Computed values

HSE12s predicts that an arsenic dopant on a nickel site (As_{Ni}) in cubic Ti₂Ni (Fd-3m) (1/8 substitution) has a DOS near EF (about ±0.4 eV) of 0.580 states/eV per atom.

HSE06 predicts that a silver dopant on a nickel site (Ag_{Ni}) in tetragonal TiNiAl₅ (P4/mmm) (1/4 substitution) has a DOS near EF (about ±0.4 eV) of 0.379 states/eV per atom.

LDA gives tetragonal Zr₃Se₂ (I4/mmm) a DOS near EF (about ±0.4 eV) of 0.567 states/eV per atom.

BEEF-vdW predicts that a carbon dopant on a phosphorus site (C_{P}) in rhombohedral Rh₄SiP (R-3m) (1/4 substitution) has a DOS near EF (about ±0.4 eV) of 0.559 states/eV per atom.

OFR2 gives rhombohedral Zr₃Ru₄Ga (R-3m) a DOS near EF (about ±0.4 eV) of 0.407 states/eV per atom.

HSE12 gives HfZrTi2Si8 (Pmm2) a DOS near EF (about ±0.4 eV) of 0.196 states/eV per atom.

HISS gives monoclinic Hf₄TiCrC₄ (C2/m) a DOS near EF (about ±0.4 eV) of 0.363 states/eV per atom.

AM05 gives hexagonal Nb₂RhAl₃ (P6₃/mmc) a DOS near EF (about ±0.4 eV) of 0.598 states/eV per atom.

PBEsol gives an aluminum dopant on a germanium site (Al_{Ge}) in cubic Mn₂CoGe (F-43m) (1/8 substitution) (remark: doubtful) a DOS near EF (about ±0.4 eV) of 0.782 states/eV per atom and a spin polarization P close to the Fermi level of 60.58 %.

PBEsol predicts that tetragonal CuTi₂Sb₃ (P-4m2) has a DOS near EF (about ±0.4 eV) of 0.718 states/eV per atom.

HSE06 predicts that a neutral molybdenum-on-tantalum antisite defect (Mo_{Ta}) in cubic TaNbMoRh (F-43m) (periodic cell with 32 atoms) has a DOS near EF (about ±0.4 eV) of 0.665 states/eV per atom.

WC predicts that monoclinic Si₆CSn₃Ge₂ (C2) has a DOS near EF (about ±0.4 eV) of 0.103 states/eV per atom.

LDA predicts that a neutral Ta vacancy in HfTaFe4 (F-43m) (24-atom cell) has a DOS near EF (about ±0.4 eV) of 1.034 states/eV per atom, a spin polarization P close to the Fermi level of -6.99 % and a largest on-site spin moment of 1.795 μB.

TASK predicts that 4H hexagonal Ag (remark: doubtful) has a DOS near EF (about ±0.4 eV) of 0.263 states/eV per atom.

r²SCAN+SOC predicts that a tellurium dopant on a selenium site (Te_{Se}) (site 6 of 7) in trigonal Ti₂Pt₂SSe₇ (P3m1) (1/21 substitution) has a DOS near EF (about ±0.4 eV) of 0.308 states/eV per atom.

LDA gives a neutral vacancy on the titanium sublattice (V_{Ti}) in MAX-phase Ti₂CGe (periodic cell with 32 atoms) a DOS near EF (about ±0.4 eV) of 0.370 states/eV per atom.

r2SCAN predicts that a neutral Fe vacancy in ScFeAl2 (P4/mmm) (32-atom cell) (remark: doubtful: it relaxed to a cell whose proportions differ from the given one's by over 8%) has a DOS near EF (about ±0.4 eV) of 0.496 states/eV per atom, a spin polarization P close to the Fermi level of 0.68 %, a total spin moment ms of the cell of 19.68 μB and a largest on-site spin moment of 2.367 μB.

SG4 gives a bismuth dopant on a zirconium site (Bi_{Zr}) (site 1 of 2) in rhombohedral Hf₃Zr₄TaN₈ (R-3m) (1/8 substitution) a DOS near EF (about ±0.4 eV) of 0.353 states/eV per atom.

MVS predicts that trigonal Ta₃W₃C₂N₄ (P3m1) has a DOS near EF (about ±0.4 eV) of 0.173 states/eV per atom.

r²SCAN+SOC predicts that monoclinic Ag₄Au₄Al (Cm) has a DOS near EF (about ±0.4 eV) of 0.283 states/eV per atom and an alloy formation enthalpy from the I4/mmm parent compounds Ag₈Al and Au₈Al of -59.03 meV/atom.

WC gives Nb3V2Tl (Cmmm) a DOS near EF (about ±0.4 eV) of 0.987 states/eV per atom.

AM05 predicts that ZrPd2Si2 (I4/mmm) has a DOS near EF (about ±0.4 eV) of 0.518 states/eV per atom.

vdW-DF3-opt1 predicts that a neutral palladium interstitial (Pdᵢ) in hexagonal YPtPdIn (P6₃mc) (periodic cell with 32 atoms) has a DOS near EF (about ±0.4 eV) of 0.503 states/eV per atom.

rev-vdW-DF2 predicts that trigonal Ti₁₅WSn₄C₈P₄ (P3m1) has a DOS near EF (about ±0.4 eV) of 0.398 states/eV per atom.

optPBE-vdW predicts that a neutral H interstitial in LaTa4O12 (Im-3m) (34-atom cell) has a DOS near EF (about ±0.4 eV) of 0.392 states/eV per atom.

PBEsol predicts that MgScZnIn (F-43m) has a DOS near EF (about ±0.4 eV) of 0.413 states/eV per atom.

AM05 predicts that tetragonal V₄AgTe₈ (I-4m2) has a DOS near EF (about ±0.4 eV) of 0.596 states/eV per atom, a spin polarization P close to the Fermi level of 15.52 % and a largest on-site spin moment of 1.542 μB.

HLE17 predicts that orthorhombic IrNi₃Ge₂ (Pmc2₁) has a DOS near EF (about ±0.4 eV) of 0.366 states/eV per atom.

PBEsol gives a neutral vacancy on the lanthanum sublattice (V_{La}) (site 2 of 2) in orthorhombic La₃TiAl₂O₉ (Cmmm) (periodic cell with 30 atoms) a DOS near EF (about ±0.4 eV) of 0.403 states/eV per atom, a total spin moment ms of the cell of 0.000 μB and a largest on-site spin moment of 0.000 μB.

r²SCAN+rVV10 gives tetragonal BaNb₇O₉ (P4/mmm) a DOS near EF (about ±0.4 eV) of 0.248 states/eV per atom.

r²SCAN+rVV10 gives orthorhombic HfTiRh₆In₄ (Amm2) a DOS near EF (about ±0.4 eV) of 0.461 states/eV per atom.

r2SCAN gives tetragonal Y₂Au₂Pb (P4₂/mnm) (remark: doubtful) a DOS near EF (about ±0.4 eV) of 0.411 states/eV per atom.